Calculated properties

At the r2SCAN+U level, MgFeRhO4 in P4122 shows an effective electron mass in the c direction of 19 m0.
According to r2SCAN, monoclinic RbV2IO8 in No. 12 has an effective mass of electrons along the crystallographic b axis of 0.63 m0, an electron effective mass along a of 0.97 m0 and a me* (⊥ ab) of 36 m0.
At the r2SCAN level, monoclinic AuRu2O3F6 in No. 8 shows an effective mass of electrons along the crystallographic b axis of 0.85 m0, an electron mass 17° off the ab-plane normal of 0.88 m0 and an electron effective mass at 17° from the a axis of 9.5 m0.
According to r2SCAN, trigonal TlGa2F9 in No. 150 has an electron eff. mass (ab plane) of 0.68 m0 and an effective electron mass in the c direction of 0.66 m0.
At the r2SCAN+rVV10 level, tetragonal Rb2K5O2Br3 in No. 139 shows an electron eff. mass (ab plane) of 0.40 m0 and an effective electron mass in the c direction of 0.46 m0.
According to r2SCAN+rVV10, Cs2GeOS2 in C2/m has a me* at 15° from c of 0.35 m0, a CB effective mass me* at 15° from the a* direction of 0.45 m0 and an effective mass of electrons along the crystallographic b axis of 0.71 m0.
At the r2SCAN+rVV10 level, Sr2ScO3Br in P4/nmm shows an electron eff. mass (ab plane) of 0.43 m0 and an effective electron mass in the c direction of 2.2 m0.
According to r2SCAN+rVV10, orthorhombic Ag2ScCl5 in No. 63 has an electron effective mass along a of 1.5 m0, an effective mass of electrons along the crystallographic b axis of 8.4 m0 and an effective electron mass in the c direction of 24 m0.
According to r2SCAN+U, triclinic Fe10O11F9 in No. 1 has an electron effective mass me* at 3° to [1−10] of 0.29 m0 and an electron effective mass me* at 3° to [110] of 9.6 m0.
According to r2SCAN+rVV10, monoclinic Cs2SiSe4 in No. 12 has an effective mass of electrons along the crystallographic b axis of 1.4 m0, a CB effective mass me* at 12° from the a* direction of 1.7 m0 and a me* at 12° from c of 7.1 m0.
At the r2SCAN+rVV10 level, C11H11IN4O in P-1 shows an electron mass 18° off the ab-plane normal of 5.4 m0, a CB effective mass me* at 18° from the a* direction of 15 m0 and an effective mass of electrons (22° from the normal to the a–c plane) of 17 m0.
According to r2SCAN, alpha-formamidinium tin iodide in No. 38 has an electron effective mass along a of 0.11 m0, an effective electron mass in the c direction of 0.82 m0 and an effective mass of electrons along the crystallographic b axis of 0.88 m0.
At the r2SCAN level, monoclinic Sr2CaWO6 in No. 12 shows an effective mass of electrons along the crystallographic b axis of 0.70 m0, a me* at 6° from c of 0.92 m0 and a CB effective mass me* at 6° from the a* direction of 4.4 m0.
According to r2SCAN+rVV10, GaNbO4 in I-4 has an electron eff. mass (ab plane) of 1.3 m0 and an effective electron mass in the c direction of 1.1 m0.
According to r2SCAN+rVV10, orthorhombic Cs2CdBrCl3 in No. 71 has an effective mass of electrons along the crystallographic b axis of 0.38 m0, an electron effective mass along a of 0.42 m0 and an effective electron mass in the c direction of 1.1 m0.
At the r2SCAN+rVV10 level, rhombohedral SbSCl9 (trichlorosulfonium hexachloroantimonate) in No. 166 shows an electron eff. mass (ab plane) of 2.8 m0 and an effective electron mass in the c direction of 37 m0.
According to r2SCAN+rVV10, Pb2DyUS6 in R3 has an electron eff. mass (ab plane) of 4.5 m0 and an effective electron mass in the c direction of 15 m0.
At the r2SCAN+rVV10 level, La4N2Te3 in C2/m shows an effective mass of electrons along the crystallographic b axis of 0.28 m0, an electron effective mass perpendicular to the bc plane of 0.52 m0 and an effective electron mass in the c direction of 2.2 m0.
According to r2SCAN, monoclinic Sr2BiAlO6 in No. 14 has an effective mass of electrons along the crystallographic b axis of 0.45 m0, an electron mass 7° off the ab-plane normal of 0.54 m0 and an electron effective mass at 7° from the a axis of 0.58 m0.
At the r2SCAN level, BaCaBi4O8 in R3m shows an electron eff. mass (ab plane) of 0.62 m0 and an effective electron mass in the c direction of 1.1 m0.
At the r2SCAN+rVV10 level, K2NiF4-type Cs2CdCl4 in I4/mmm shows an electron eff. mass (ab plane) of 0.43 m0 and an effective electron mass in the c direction of 0.92 m0.
At the r2SCAN+rVV10 level, triclinic C24H12F8I2N6O2 in No. 2 shows an electron effective mass at 4° from the a axis of 1.7 m0 and an electron mass 12° off the ab-plane normal of 4.9 m0.
At the r2SCAN+rVV10 level, C20H18Br4Cl2I2N2O2 in P-1 shows an electron effective mass at 12° from the a axis of 4.7 m0, an effective mass of electrons (14° from the normal to the a–c plane) of 6.6 m0 and a me* at 9° from c of 21 m0.
According to r2SCAN+rVV10, rhombohedral YGaPo2 in No. 166 has an electron eff. mass (ab plane) of 0.34 m0 and an effective electron mass in the c direction of 1.2 m0.
According to r2SCAN+rVV10, NaAs4O6At in P6/mmm has an electron eff. mass (ab plane) of 0.39 m0 and an effective electron mass in the c direction of 0.73 m0.
At the r2SCAN+rVV10 level, orthorhombic CuP4S3I in No. 64 shows an effective electron mass in the c direction of 1.4 m0 and an electron effective mass along a of 1.4 m0.
According to r2SCAN+rVV10, triclinic La6IrBr10 in No. 2 has a me* at 12° from c of 3.1 m0, an electron effective mass me* at 18° to [1−10] of 6.4 m0 and an effective mass of electrons (19° from the normal to the a–c plane) of 12 m0.
At the r2SCAN level, orthorhombic KH5 in No. 44 shows an effective electron mass in the c direction of 0.42 m0, an electron effective mass along a of 0.52 m0 and an effective mass of electrons along the crystallographic b axis of 0.85 m0.
At the r2SCAN+rVV10 level, triclinic Y6IrI10 in No. 2 shows an electron effective mass me* at 17° to [1−11] of 6.9 m0, an electron effective mass me* at 9° to [10−1] of 8.9 m0 and an electron effective mass me* at 14° to [111] of 20 m0.
At the r2SCAN level, orthorhombic Na4CaCl6 in No. 63 shows an electron effective mass along a of 0.61 m0, an effective mass of electrons along the crystallographic b axis of 1.7 m0 and an effective electron mass in the c direction of 40 m0.
According to r2SCAN, InPO4 in I-4 has an electron eff. mass (ab plane) of 0.64 m0 and an effective electron mass in the c direction of 0.59 m0.
At the r2SCAN+rVV10 level, C12H12Br2CdN2 in C2/c shows an effective electron mass in the c direction of 1.7 m0.